First-principles data

crystal; space group; system; functional; remark; result
beta-silicon nitride; -; Se atom occupying a N lattice site (Se_N), +1 charged defect at the 2c N site on the threefold rotation axis; DFT (r2SCAN); -; displacement of Se from the lattice site 0.00 Å
initially clean α-Al2O3(0001) surface after adsorption of 7.3 HBr molecules per nm²; -; 1.37 nm² supercell; r2SCAN+rVV10; a rebuilt layer, which a real surface needn't reach; "mean Bader charge (added Br bonded to 1 Al) -0.78 e; mean Br-Al bond length (added Br bonded to 1 Al) 2.255 Å"
the gas-phase dissociative electron attachment e⁻ + Hhfac → CF3CCHC(O)CF3 + OH⁻; -; parent molecule: hexafluoroacetylacetone (enol); B2GP-PLYP-D3(BJ)//ωB97X-D3(BJ); not checked against measurements; thermochemical threshold energy at 0 K 3.45 eV
Ti; P63/mmc; slip by 1/3[1-100] on (0001); LDA on r2SCAN geometries; not checked against measurements; "unstable stacking fault energy (relaxed only along the normal) 397 mJ/m²; fault energy after the whole slip (relaxed only along the normal) 334 mJ/m²"
splitting of adsorbed MoOI into adsorbed MoO and one iodine adatom on the silicon-terminated (10-11) plane of hexagonal MoSi2; -; -; harmonic transition-state theory on RPBE//rev-vdW-DF2; -; "log10 of the forward rate constant in s⁻¹ (200 °C) 3.9; log10 of the forward rate constant in s⁻¹ (300 °C) 5.4; log10 of the forward rate constant in s⁻¹ (400 °C) 6.4"
the gas-phase reaction AlMeCl2 + HF → AlFCl2 + CH4; -; -; r2SCAN-D4//PBE0-D3(BJ); "not checked against measurements; the reactants first form a complex; the barrier from the reactants' complex may be much higher"; activation enthalpy at 298 K (one step, from separated reactants) -34.3 kJ/mol
H-transfer step from adsorbed CH3N(CH2)NH2 to the Ru(0001) surface, CH3N(CH2)NH2* → CH3N(CH)NH2* + H*; -; -; rev-vdW-DF2; not checked against measurements; reaction energy (each species adsorbed separately) -0.17 eV
a-InGaZnO (In:Ga:Zn = 10:1:1); -; "O atom (of a hydroxyl; neighbours Ga at 1.89 Å (which has 5 O), In at 2.18 Å (5 O); H at 0.976 Å; 0.98 Å from the defect) at interstitial H (charge -1; as a hydroxyl; nearest metals Zn at 2.3 Å, Ga at 2.4 Å, In at 2.6 Å, In at 2.6 Å and In at 2.9 Å)"; r2SCAN ΔSCF; "a learned potential made the glass; it may ionize in a larger cell; metals trap two of the electrons, and in HSE06 such forms are almost never as stable as charge +1; includes a lasting rearrangement of the glass; without the cell's charged background, about 0.2 eV higher per unit of positive charge"; core-level O 1s binding-energy shift (relative to its element's mean in the defect-free film) 1.81 eV
aluminum (Al); Fm-3m, cubic; substitutional-interstitial Co-O pair (Co on the Al site), 108 atoms in the defect-free supercell; DFT (r2SCAN); "not checked against measurements; too high if the lone guest has a lower state with a moment; may not be converged with the k-mesh"; binding energy (of the most stable configuration found, positive if they attract) 0.037 eV
phosphosilicate glass with one P to eight Si (modelled as Si32P4O74); -; one N2 molecule; rev-vdW-DF2 on r2SCAN+rVV10 geometries; "not checked against measurements; the glass is a bond-switching model"; "barrier to permeation (highest point of the easiest path through the glass, relative to the free gas, median over 5 cells) 0.98 eV; barrier to diffusion (highest point of the easiest path through the glass, relative to the lowest site, median over 5 cells) 1.23 eV"
hydroxyl-covered monoclinic HfO2(-111) with OH densities of 2.3 nm⁻² (terminal) and 2.3 nm⁻² (bridging); -; "C atom (bonded to 3 H and C; one of 4 alike) of intact adsorbed Hf(NEtMe)4, surface coverage 0.76 nm⁻²"; r2SCAN on r2SCAN+rVV10 geometries; -; "Bader charge of C (ground state) 0.01 e; Bader charge of C (with the core hole, counting its charge) -1.09 e; adsorbate's gain of Bader electrons with the core hole (which overstates the charge transfer) 0.15; range of the initial-state C 1s shifts over the like atoms (highest less lowest) 0.47 eV"
gas-phase ion-pair formation e⁻ + GaMe2(SiCl3) → GaMe(SiCl3)⁺ + CH3⁻ + e⁻; -; -; ωB97M-V//ωB97X-D3(BJ); not checked against measurements; thermochemical threshold energy at 0 K 9.54 eV
a-SiO2 functionalized with OH at 4.1 groups/nm²; -; "O atom (in C8H11O2Si; bonded to C and Si) of the adsorbed product of the step O-H* + SiPh(OMe)3 → O-SiPh(OMe)2* + MeOH, surface coverage 0.69 nm⁻²"; r2SCAN+rVV10; "one small patch, and a learned potential made the glass; the surface is metastable, as it has a lower form; the product may have lower forms"; "bond length O-C 1.43 Å; bond length O-Si 1.62 Å; height above the adsorbate-free surface's top heavy atom 2.0 Å"
amorphous In-Ga-Zn oxide (In:Ga:Zn = 1:3:2); -; "Zn atom (bonded to 4 O; 2.62 Å from the defect) at interstitial H (charge -1; as H on metal; nearest metals Ga at 1.5 Å, Zn at 2.6 Å, Ga at 3.0 Å, Ga at 3.0 Å and Ga at 3.1 Å)"; HSE06 on r2SCAN geometries; "such values missed their lab check; a learned potential made the glass; usually not the lowest form at this charge"; quadrupole coupling C_Q of ⁶⁷Zn 15.6 MHz
amorphous In-Ga oxide (In:Ga = 3:1); -; "In atom (bonded to 6 O; 3.73 Å from the defect) at interstitial H (charge +1; as a hydroxyl; nearest metals In at 2.4 Å, Ga at 2.6 Å, In at 2.7 Å, In at 2.9 Å and Ga at 3.2 Å)"; LAK on r2SCAN geometries; "such values missed their lab check, which had only other elements; a learned potential made the glass"; quadrupole coupling C_Q of ¹¹⁵In -238 MHz
a-InGaZnO (In:Ga:Zn = 4:2:3); -; "O atom (bonded to 1 In, 1 Ga and 1 Zn; 3.31 Å from the defect) at interstitial H (charge -1; as a hydroxyl; nearest metals Zn at 2.3 Å, Ga at 2.5 Å, Zn at 2.6 Å, In at 2.8 Å and Zn at 2.9 Å)"; LAK on r2SCAN geometries; "such values missed their lab check; a learned potential made the glass; it may ionize in a larger cell; metals trap two of the electrons, and in HSE06 such forms are almost never as stable as charge +1; includes a lasting rearrangement of the glass"; quadrupole coupling C_Q of ¹⁷O 4.52 MHz
one Pt atom on free-standing monolayer 1H-TaS2 with one Ta vacancy; -; -; RPBE on rev-vdW-DF2 geometries; the same calculation in r2SCAN+rVV10 missed its lab check; "binding energy (at its deepest site, against the free atom, positive if bound) 7.78 eV; energy relative to the free atom (at the transition state for passing through) -7.44 eV; energy relative to an adatom on the pristine sheet (at its deepest site) -4.70 eV; energy relative to an adatom on the pristine sheet (at the transition state for passing through) -4.36 eV"
insertion MoOCl4(g) + SiCl2(g) → MoO(SiCl3)Cl3(g); -; -; ωB97X-D3(BJ); -; "reaction entropy at 298 K and 1 bar -170.1 J/(mol K); zero-point contribution to the reaction enthalpy 6.4 kJ/mol"
InGaZnO4; P2/m; Li on Zn's site next to Si on Ga's site, Ga and Zn ordered in rows, charge +1, spin 1/2, about C1 symmetry, nucleus: O with 1 Ga at 1.92 Å, 1 Li at 2.02 Å and 1 Zn at 2.03 Å, with the most spin; hybrid DFT (HSE06); -; net p spin on the atom (in its PAW sphere) 0.683 electrons
otherwise H-passivated Si(110) surface; -; reaction SiH2Cl2(g) → SiHCl2* + H* (dissociative adsorption) at two top atoms that surface each other across a trough (bare Si and bare Si), 1.25 nm² supercell; r2SCAN+rVV10; -; "Si-Si distance at the transition state (a bond that the reaction forms) 2.99 Å; H-Si distance at the transition state (a bond that the reaction forms) 2.25 Å; Si-H distance at the transition state (a bond that the reaction breaks) 1.54 Å; lower bound on the transition state's imaginary frequency 237 cm-1"
hydroxylated monoclinic ZrO2(-111) with 4.5 bridging OH nm⁻²; -; "H2 adsorbed on a full inhibitor layer of aniline (bound by aniline + OH* → C6H6N* + H2O; 2.3 per nm²), surface cell area 1.33 nm²"; transition-state theory on rev-vdW-DF2//r2SCAN+rVV10; r2SCAN+rVV10 missed its lab check on layers' densities and losses; "log10 of the rate constant of molecular desorption in s⁻¹ (350 °C) 13.1; log10 of the rate constant of molecular desorption in s⁻¹ (450 °C) 13.0"
clean (110) surface of molybdenum; -; "reaction [C4H9S]* + Mo(CO)6 → [C4H9S]Mo(CO)5* + CO at a full inhibitor layer of butanethiol (bound by BuSH → C4H9S* + ½ H2; 5.9 per nm²), less one molecule per cell,, at a gas pressure of 10 Pa, in a 1.54 nm² simulation cell"; transition-state theory on r2SCAN+rVV10; "not checked against measurements; from a constrained structure, not a true saddle; with estimated vibrations"; "log10 of the prefactor of the reaction from the adsorbed state in s⁻¹ (250 °C) 9.0; log10 of the rate constant of the reaction from the adsorbed state in s⁻¹ (250 °C) -13.5"
amorphous MoO3 with 4.1 OH per nm² (a model of molybdenum's native oxide), carrying the product of Mo(CO)6 → Mo(CO)5* + CO; -; reaction Mo(CO)5* + H2 → Mo(CO)5(H2) (which leaves the surface), at a gas pressure of 10 Pa, in a 1.46 nm² simulation cell; transition-state theory on optB88-vdW//r2SCAN+rVV10; "not checked against measurements; from a constrained structure, not a true saddle; one patch of a glass that a learned potential made; the precursor's own reaction is doubtful; with estimated vibrations"; "log10 of the net rate per site in s⁻¹, ignoring competing reactions (150 °C) -4.2; log10 of the net rate per site in s⁻¹, ignoring competing reactions (250 °C) -2.6; log10 of the net rate per site in s⁻¹, ignoring competing reactions (350 °C) -1.5; log10 of the net rate per site in s⁻¹, ignoring competing reactions (450 °C) -0.7"
solution-phase reaction CH3C(O)OOH + GeF(OH)2(SiH3) → CH3COOH + GeF(OH)2(OSiH3) (solvent: water); -; 1 M undissociated species in pure water, implicit solvent only; LC-ωPBE-D3(BJ)/SMD//B3LYP-D4; checked against only a few measurements; Gibbs energy of reaction at 25 °C -432.6 kJ/mol